Simulation summary

crystal & symmetry & case & method & remark & result \\
\hline
bare Mo(110) & - & tricarbonyl(cycloheptatriene)molybdenum adsorbed on a full inhibitor layer of ethanol (bound by EtOH → C2H5O* + ½ H2; 5.9 per nm²), less one molecule per cell,, 1.54 nm² cell & transition-state theory on optB88-vdW//r²SCAN+rVV10 & not checked against measurements; it binds more strongly between the inhibitors; the reference layer relaxed to a lower form; with estimated vibrations & log10 of the rate constant for non-dissociative desorption in s⁻¹ at 150 °C 10.8; log10 of the rate constant for non-dissociative desorption in s⁻¹ at 250 °C 12.2; log10 of the rate constant for non-dissociative desorption in s⁻¹ at 350 °C 13.1 \\
Cl–Ge pair (neutral atoms, isolated) & - & lowest electronic state found, spin-unrestricted & scalar-relativistic ωB97M-V & unlike r2SCAN's & difference between the numbers of majority- and minority-spin electrons at 0.5 Å 1 \\
gaseous AlMe & - & - & PBE0-D3(BJ) & - & central-atom-to-ligand Al-C distance 1.987 Å; IAO net atomic charge on the central aluminum atom 0.43 e; Q$_{Bader}$ of the central Al 0.80 e \\
the reaction N2H4* + Cl* → NH2NH* + HCl* on Ni(111) & - & - & harmonic transition-state theory on RPBE//rev-vdW-DF2 & probably too high; only an estimate, as no saddle converged & 200 °C forward rate constant per site at unit coverages, log10(k/s⁻¹) 1.0; 300 °C forward rate constant per site at unit coverages, log10(k/s⁻¹) 3.3; 400 °C forward rate constant per site at unit coverages, log10(k/s⁻¹) 5.0; 300 °C reverse rate constant per site at unit coverages, log10(k/s⁻¹) 9.7 \\
dissociative attachment process e + NbOBr$_3$ → Br⁻ + NbOBr$_2$ in the gas phase & - & - & PBE0-D3(BJ)//ωB97X-D3(BJ) & not checked against measurements & E$_{th}$ (thermochemical, 0 K) 0.55 eV \\
amorphous SiO2 with 4.1 Si-CH3 per nm² & - & C atom (in C5H8O2; bonded to O and 3 C; C-O 1.40 Å, C-C 1.50 to 1.52 Å) of reacted acetylacetone (enol) (turned into C6H11O2 (with CH3 from the slab, on Si)), coverage 0.69 per nm² & r²SCAN ΔSCF on r²SCAN+rVV10 geometries & not checked against measurements; one small patch, and a learned potential made the glass; other products may be lower & C 1s core-level binding energy shift ΔE$_B$ referenced to C bonded to O and 2 C in the free Hacac molecule (1.25, 1.43 and 1.50 Å from its heavy neighbors) -1.81 eV; initial-state part of the C 1s shift (relative to C bonded to O and 2 C in gaseous Hacac, 1.25, 1.43 and 1.50 Å from its heavy neighbours) -1.04 eV; final-state (screening) part of the C 1s shift (relative to C bonded to O and 2 C in gaseous Hacac, 1.25, 1.43 and 1.50 Å from its heavy neighbours) -0.77 eV \\
reaction Rh(C2H4)2(Cp)* → Rh(cyclo[CCHCHCHCH])(C2H4)2* + H* on Al/Rh-terminated RhAl(110) & - & - & harmonic transition-state theory on r²SCAN+rVV10//rev-vdW-DF2 & the same calculation in rev-vdW-DF2 missed its lab check on barriers & log10(k$_f$/s⁻¹) at 200 °C 8.9; log10(k$_f$/s⁻¹) at 300 °C 9.5; log10(k$_f$/s⁻¹) at 400 °C 9.9; 300 °C reverse rate constant per site at unit coverages, log10(k/s⁻¹) -2.9; log10 of the reactive sticking coefficient at 300 °C -0.2 \\
SiO2 on 4H-SiC(11-20) & - & Si atom (bonded to 3 O at 1.62 to 1.63 Å and 1 Si at 2.46 Å; 1.3 Å from the defect's centre; 4.5 Å into the amorphous SiO2 from the interface) at an O vacancy (charge 0; 4.0 Å into the amorphous SiO2 from the interface) in a stack & PBEsol ΔSCF on HSE06 geometries & atoms' shifts narrowly missed their lab check; one small model of the interface; the frozen core made Si's shifts 12% too large in test molecules; includes this model's interface dipole & shift in the silicon 2p core-electron binding energy from its mean inside the pristine 4H-SiC 1.69 eV; initial-state contribution to the Si 2p core-level shift relative to the mean line position inside defect-free 4H-SiC 0.62 eV; screening contribution to the Si 2p binding-energy shift, referenced to the average peak position inside the 4H-SiC without the defect 1.07 eV \\
freestanding (011)-oriented Hf$_{0.5}$Zr$_{0.5}$O$_2$ thin film 8 cation layers thick, cut from the ferroelectric orthorhombic Pca2_1 phase & - & polar axis c, Hf and Zr in alternate planes, in-plane lattice relaxed, with areas as cut, bare, faces named by its polarization as cut & one-shot HSE06 on r²SCAN+rVV10 orbitals and geometries & not checked against measurements & energy of the uncleaved crystal above the bulk monoclinic phase (space group P21/c) 66.1 meV per cation \\
gas-phase dissociative ionization e⁻ + Hf(OtBu)2 → Hf(OtBu) + OtBu⁺ (rearranged) + 2 e⁻ & - & - & PBE0-D3(BJ)//ωB97X-D3(BJ) & not checked against measurements & E$_{th}$ (thermochemical, 0 K) 11.05 eV \\
the fcc Cu(111) / 3 atomic planes of Ta-terminated WC-type TaN(0001) / fcc Cu(111) junction & - & listed from the bottom up, matched at 4:3:4 surface cells, strained by up to 0.4%, each crystal's close-packed rows turned from the last one's by 30° then 30°, the two leads twinned & r²SCAN & this method missed its lab check; an idealized interface; it has moments that may be an artifact & W$_{ad}$ between the TaN and the upper Cu 3.91 J/m2 \\
an isolated pair of neutral Li and V atoms & - & lowest electronic state found, spin-unrestricted & scalar-relativistic MP2 & less sure, as one determinant describes the pair poorly; unlike r2SCAN's & difference between the numbers of majority- and minority-spin electrons at 1.6 Å 4 \\
surface reaction SiH$_2$CH$_3$_ads → CH$_3$_ads + SiH$_2$_ads over Cu(111) & - & - & rev-vdW-DF2 & this method missed its lab check & E$_a$ from the adsorbed reactant 1.33 eV \\
chlorine-terminated Si(001)-2×1 surface, in-plane strain +1.5% (positive = tensile) & - & reaction SiCl2(g) + Cl* → SiCl3* (insertion in a surface bond) at a surface Si atom, 2.44 nm² cell & ωB97M-V//r²SCAN+rVV10 & not checked against measurements & activation energy from the adsorbed state 0.49 eV; ΔE‡ measured from the infinitely separated reactants 0.18 eV; reverse barrier 1.77 eV; overall energy barrier (largest rise from any state to a later one) 0.49 eV \\
Cl-terminated Ge(111) with one Cl per top-layer Ge atom & - & etch step (*Ge)GeCl3 → *GeCl + GeCl2(g) (GeCl2 leaving; once the site has reacted with 2 HCl), 1.25 nm² cell & r²SCAN+rVV10 & not checked against measurements; includes the strain of a crowded layer & reaction energy with the adsorbed products as the final state -0.32 eV \\
Ge$_3$PtSr & I4mm & r2SCAN structure & PBEsol + Boltzmann transport with a constant mean free path & the same calculation in r2SCAN missed its lab check & ordinary R$_H$ at 295 K (H ∥ a, low-field limit, negative if electron-like) 0.377 ×10⁻¹⁰ m³/C; weak-field ordinary Hall constant at 295 K for a c-axis field (positive if hole-like) 4.51 ×10⁻¹⁰ m³/C; direction-averaged ordinary low-field Hall coefficient R$_H$ at 295 K (negative for electrons) 1.75 ×10⁻¹⁰ m³/C \\
monoclinic Ga$_2$O$_3$ & - & Co$_\text{i}$ & HSE & a lower state may be missing; less sure for a partly filled d or f shell; the host's gap may be too narrow; this method missed its lab check & (+3/+2) charge transition level above the VBM 1.18 eV; (+3/+2) charge transition level below the CBM 3.04 eV; (+2/+1) charge transition level above the VBM 3.13 eV; (+2/+1) charge transition level below the CBM 1.10 eV \\
the reaction Ir(C2H4)2(acac)(g) + 3/2 HCHO(g) → Ir(s) + 7/2 C2H4(g) + 7/2 CO(g) + 2 H2(g) & - & acac: acetylacetonate & ωB97M-V with measured sublimation enthalpies & this method missed its lab check & change in enthalpy on reaction, ΔH, at 298 K 2.18 eV \\
zinc blende AlN with Gd on 8.33% of the cation sites & - & stress-free, one quasi-random Al44Gd4N48 cell & GGA-PBEsol & not checked against measurements & lattice constant a 4.451 Å \\
6-cation-layer free-standing (001) slab of C2/m θ-Al$_2$O$_3$ & - & indexed on a 11.8 × 2.9 × 5.6 Å cell, 2×1 cell, with 3 H2O taken up on each face per 34 Å² cell & LDA on r²SCAN+rVV10 geometries & not checked against measurements & energy relative to bulk corundum (α phase, R-3c) and isolated H$_2$O at 0 K -20.8 meV per cation; energy of the crystal that it was cut from relative to the bulk α (corundum, R-3c) phase 127.8 meV per cation \\
gas-phase dissociative ionization e⁻ + MoCp2(OH) → MoCp2 + OH⁺ + 2 e⁻ & - & - & ωB97M-V//ωB97X-D3(BJ) & not checked against measurements & E$_{th}$ (thermochemical, 0 K) 16.11 eV \\
aqueous cleavage of the Si-H bond of Si(AsH2)(SiH3)(OH)-H (a cluster model of silicon with arsenic) by OH⁻ & - & 3 further explicit waters, etchant at 1 mol/L, associative path & r²SCAN-D4/SMD//B3LYP-D4 & this method missed its lab check & free energy of the pre-reaction complex with respect to the isolated reactants at 25 °C -18.1 kJ/mol; relative Gibbs energy of TS1 (Si-O formation, 25 °C, separated reactants taken as zero) 35.5 kJ/mol; Gibbs free energy of the first intermediate (adduct) relative to the separated reactants at 25 °C -2.2 kJ/mol; ΔG of TS2 vs. separated reactants (Si–H cleavage, 25 °C) 38.2 kJ/mol; relative free energy of the bond-cleaved second intermediate bearing a new group on its center (25 °C, sum of isolated reactants set to zero) 9.4 kJ/mol; Gibbs free energy of the product complex relative to the separated reactants at 25 °C -94.7 kJ/mol \\
Ru–Pd pair (neutral atoms, isolated) & - & lowest electronic state found, the interaction energy over the bare nuclei's repulsion & scalar-relativistic r²SCAN & not checked against measurements & interatomic screening function at 0.35 Å separation 0.0973; interatomic screening function at 0.4 Å separation 0.0762; interatomic screening function at 0.45 Å separation 0.0609; interatomic screening function at 0.5 Å separation 0.0498; interatomic screening function at 0.6 Å separation 0.0341; interatomic screening function at 0.7 Å separation 0.0231 \\
gas-phase dissociative electron attachment e⁻ + Co(C2Me2)(CO)(NO) → Co(CO)(NO)⁻ + MeC≡CMe & - & C2Me2: 2-butyne & ωB97M-V//ωB97X-D3(BJ) & not checked against measurements; spin-contaminated & E$_{th}$ (thermochemical, 0 K) 0.02 eV \\
pristine Cu(111) against a methylated amorphous SiO$_2$ model of SiOCH bearing 2.8 Si-CH$_3$ and 1.4 OH groups per nm² & - & initial uptake of RuO4 after the inhibitor butanethiol (100 Pa; a full layer wherever it stays), precursor at 10 Pa & transition-state theory on optB88-vdW//r²SCAN+rVV10 (no better than guessing on published processes) & r2SCAN+rVV10 missed its lab check on sticking probabilities; first steps on ideal surfaces, not a film's selectivity; one patch of a glass that a learned potential made; the slab may have a lower form; this approach missed its lab check on selectivity; uptake on Cu(111) is rough; uptake on SiOCH may be too low & decadic logarithm of the uptake rate ratio r(Cu(111))/r(SiOCH) at 150 °C 3.9; decadic logarithm of the uptake rate ratio r(Cu(111))/r(SiOCH) at 250 °C 3.2 \\
gas-phase reaction NiCl2(tmeda) → NiCl(tmeda) + Cl & - & tmeda: tetramethylethylenediamine & a collision-limit estimate on r²SCAN-D4//PBE0-D3(BJ) & not checked against measurements & log₁₀ of the upper-bound high-pressure-limit rate coefficient in s⁻¹ at 200 °C -23.6; log₁₀ of the upper-bound high-pressure-limit rate coefficient in s⁻¹ at 300 °C -16.5; log₁₀ of the upper-bound high-pressure-limit rate coefficient in s⁻¹ at 400 °C -11.5 \\
conversion of MoCl$_2$* and H* into MoCl* and HCl* over the silicon-terminated (10-11) facet of hexagonal MoSi$_2$ & - & - & harmonic transition-state theory on r²SCAN+rVV10//rev-vdW-DF2 & the same calculation in rev-vdW-DF2 missed its lab check on barriers; a bond is so stretched that an adsorbate may be little more than its pieces; the saddle is only one stage's, and another may be higher; the path may not begin at the reactant's pose; DFT didn't follow the whole path & 200 °C forward rate constant per site at unit coverages, log10(k/s⁻¹) -2.1; 300 °C forward rate constant per site at unit coverages, log10(k/s⁻¹) 0.5; 400 °C forward rate constant per site at unit coverages, log10(k/s⁻¹) 2.4 \\
a-Si$_3$N$_4$ surface bearing 4.3 NH$_2$ groups and 4.3 NH groups per nm² & - & reaction [C2H3O2]* + Mo(cht)(CO)3 → [C2H3O2]Mo(cht)(CO)2* + CO (Mo(cht)(CO)3 = tricarbonyl(cycloheptatriene)molybdenum) at a full inhibitor layer of acetic acid (bound by AcOH + NH2* → C2H3O2* + NH3; 4.3 per nm²), 1.16 nm² cell, gas at 10 Pa & transition-state theory on r²SCAN+rVV10 & not checked against measurements; an unconfirmed saddle; its edge-sharing tetrahedra may be unusually reactive; one patch of a glass that a learned potential made; the slab has a lower form; with estimated vibrations & Arrhenius activation energy for reaction from the adsorbed state (250 °C) 1.82 eV; log10 of the first-order pre-exponential factor for reaction of the adsorbed species in s⁻¹ at 250 °C 13.1; base-10 logarithm of the unimolecular rate constant from the adsorbed state in s⁻¹ at 250 °C -4.5; decadic logarithm of the reverse reaction rate constant, k in s⁻¹, at 250 °C 9.1; log10 of the probability of reaction per gas-surface collision at 250 °C -15.1 \\
the aqueous cleavage of the Si-N bond of Si(CH3)(OH)2-NHSiH3 (a cluster model of SiCN) by OH⁻ & - & 3 further explicit waters, etchant at 1 mol/L, associative path & DLPNO-CCSD(T)/CBS//B3LYP-D4 plus ωB97M-V/SMD solvation & this method missed its lab check & free energy of the pre-reaction complex with respect to the isolated reactants at 25 °C 8.4 kJ/mol; relative Gibbs energy of TS1 (Si-O formation, 25 °C, separated reactants taken as zero) 56.7 kJ/mol; free energy ΔG of the reaction intermediate referenced to infinitely separated reactants (adduct, 25 °C) 38.3 kJ/mol; Gibbs free energy ΔG at 25 °C of the second transition state, in which the Si–N bond breaks and H is transferred, referenced to infinitely separated reactants 70.2 kJ/mol; Gibbs free energy of the product complex relative to the separated reactants at 25 °C -34.2 kJ/mol \\
H_i near the a-HfO$_2$/1L-MoS$_2$ interface & - & 0.3 Å into the monolayer MoS2 from interface 1, bonded to 1 O at charge +1, bonded to 1 Hf at charge -1 & HSE06+D3(BJ) & one site in one model; a metastable level; its depth differs with its charge; this method missed its lab check & CTL (0/-1) referenced to the VBM of single-layer MoS$_2$ 1.43 eV; transition level below conduction band of monolayer MoS2 (0/-1) 0.69 eV; 0/-1 trap level above the valence band edge of amorphous HfO$_2$ 2.25 eV; E$_c$ − E(0/-1), amorphous HfO$_2$ 3.30 eV \\
HfO$_2$ (polar orthorhombic, No. 29) doped with Y and Ta on 3.12% and 3.12% of the cation sites respectively & - & stress-free, one quasi-random Hf30YTaO64 cell & GGA-PBEsol & - & one third of the trace of the static dielectric tensor at fixed strain 22.6; static relative permittivity ε$_r$ along the long axis a at constant strain 20.2; constant-strain static dielectric constant, b-axis component 25.1; static dielectric constant along the polar c axis at fixed strain 22.6 \\
low-density non-crystalline InGaZnO$_4$ (mass density 5.53 g/cm³) & - & O atom (bonded to 2 In and 1 Ga; 3.83 Å from the defect) at an O vacancy (charge 0; the missing O was bonded to 4 In; nearest metals In at 2.0 Å, In at 2.1 Å, In at 2.5 Å, In at 2.5 Å and Ga at 3.5 Å) & r²SCAN & not checked against measurements; a learned potential made the glass; with the core hole its sign may differ & O 1s binding energy shift without final-state effects, relative to the O average in the defect-free film 0.27 eV; O 1s BE shift (initial state only, same atom, defective minus pristine) 0.12 eV \\